a single Zr adatom on Mo(211); GGA-PBEsol (remark: the same calculation in r2SCAN+rVV10 missed its lab check on barriers); hopping diffusion barrier in the easiest direction: 0.413 eV; hopping diffusion barrier in the second easiest direction: 2.482 eV; barrier for exchange with a surface atom: 1.480 eV
a-SiO$_2$ surface at a coverage of 4.1 OH/nm², band of the Ru-C stretch of CH bonded to two C and Ru (the higher in wavenumber of 2 such; 2 modes per cell) at the reacting site before the step O-H* + O-Ru(EtCp)* → (O)2Ru* + EtCpH (earlier: Ru(EtCp)(dmpd) binds at O-H and loses dmpd as Hdmpd; dmpd = 2,4-dimethylpentadienyl), 1.5 nm² cell; r²SCAN+rVV10 (remark: such values missed their lab check in r2SCAN+rVV10; one small patch, and a learned potential made the glass; less sure, as it couples to atoms that were held); harmonic wavenumber (intensity-weighted mean): 496 cm-1; harmonic wavenumber with D in place of H: 469 cm-1
polar Pca2₁ phase of Hf$_{0.5}$Zr$_{0.5}$O$_2$ with 3.12 cat.% Sr and compensating vacancies on 1.56% of O sites, (001) film at -3% biaxial strain, one quasi-random Zr16Hf15SrO63 cell, uniform polarization reversal with the polar and spacer layers swapping roles; r²SCAN (remark: not checked against measurements); switching barrier: 69.0 meV per formula unit; energy of the reversed state relative to the start, with the dopants left in place: 29.8 meV per formula unit; spontaneous polarization (half the charge switched along c): 56.9 μC/cm²
wurtzite AlN, N$_{i}$–Si$_{Al}$, charge +1, spin 1/2, about Cs symmetry, nucleus: Al with 4 N at 1.87 to 1.88 Å, 3.7 Å from the atom with the most spin, mean of 2 alike; r²SCAN on HSE06 geometries; quadrupole coupling eQVzz/h of ²⁷Al: 2.42 MHz; net spin on the atom (in its Voronoi cell): 0.001 electrons
ZrSiO4 in I41/amd, La on Zr's site next to Y on Zr's site, charge 0, spin 1, about C1 symmetry, nucleus: Zr with 8 O at 2.05 to 2.30 Å, 2.12 Å from the atom with the most spin; HSE (remark: the defect's images may have set the spin's place; the isotropic part lacks core polarization); axial ⁹¹Zr hyperfine coupling b (A∥ = a + 2b): 0.24 MHz
Si$_{0.5}$Ge$_{0.5}$(100) (2×1), H-capped on every dimer atom, with 19.6 nm⁻² of extra O added, recoil ejection of H from the surface, kick along the outward normal to the H atom, which has 1 H-O bond to the surface and lies 0.63 Å below the highest atom, 1.22 nm² cell at 0 K; RPBE on r²SCAN geometries (remark: not checked against measurements); frozen-atom removal energy (to take neutral H far away with every atom frozen): 4.83 eV
reaction of NiCl$_2$ with SiH$_2$Cl$_2$ to form Ni(SiHCl$_2$)Cl and HCl in the gas phase; PW6B95-D3(BJ)//ωB97X-D3(BJ) (ωB97X-V for some structures) (remark: not checked against measurements; the saddle lies below the separated products); activation enthalpy at 298 K (from separated reactants, singlet path): 69.6 kJ/mol
reaction Ir(MeCp)(chd)(g) + 9/4 N2H4(g) → Ir(s) + C6H6(g) + 9/2 HCN(g) + 15/4 H2(g) + 3/2 CH4(g), chd: 1,3-cyclohexadiene; ωB97M(2) with measured sublimation enthalpies (remark: the same calculation in ωB97M-V missed its lab check); reaction enthalpy at 298 K: 2.27 eV
single Os atom adsorbed on clean InP(110); r²SCAN+rVV10 (remark: a lower site may have been missed; the adatom is metastable, as it's lower once it enters or rearranges the surface); distance to the nearest P atom (at its lowest site): 2.19 Å; height above the clean surface's outermost atom (at its lowest site): 0.86 Å; Bader charge (at its lowest site): -0.25 e; magnitude of its Hirshfeld spin moment (at its lowest site): 0.00 μB
gas-phase dissociative electron attachment e⁻ + Pt(OH)(dmap) → Pt(dmap) + OH⁻, dmap: 1-dimethylamino-2-propoxo; PBE0-D3(BJ)//ωB97X-D3(BJ) (remark: not checked against measurements); thermochemical threshold energy at 0 K: 2.39 eV
amorphous 5:1:6 indium-gallium-zinc oxide, O atom (bonded to 2 In and 2 Zn; 3.89 Å from the defect) at an O vacancy with one H 3.3 Å away (charge -1; as H on metal; the missing O was bonded to 2 In and 2 Zn; the metals nearest to the vacant site are In at 1.6 Å, Zn at 1.8 Å, Zn at 2.0 Å, Zn at 2.3 Å and Zn at 3.6 Å); r²SCAN (remark: not checked against measurements; a learned potential made the glass; it may ionize in a larger cell; metals trap two of the electrons, and in HSE06 such forms are almost never as stable as charge +1; without the cell's charged background, about 0.2 eV higher per unit of positive charge; with the core hole its sign may differ); initial-state O 1s binding-energy shift (relative to its element's mean in the defect-free film): -0.02 eV; initial-state O 1s binding-energy shift (relative to the same atom without the defect): -0.19 eV
chlorinated α-Al2O3(0001), with 5.1 terminal Cl and 5.1 bridging OH per nm², band of the antisymmetric Al-O stretch of OH bonded to three Al (7 modes per cell), 1.4 nm² cell; GGA-PBEsol; mean length of the stretching bonds: 1.847 Å